Computed values

| Compound | Symmetry | Case | Theory | Result |
|---|---|---|---|---|
| Cu2NF | P-4m2 | - | PBE+D3(BJ) | density of states within about 0.2 eV of the Fermi energy 0.320 states/eV per atom; average Fermi velocity 3.565 10⁵ m/s |
| WVO₄ | Cmmm | +2% biaxial strain in the (001) plane, other dimensions held | r2SCAN+rVV10 | density of states within about 0.2 eV of the Fermi energy 0.549 states/eV per atom |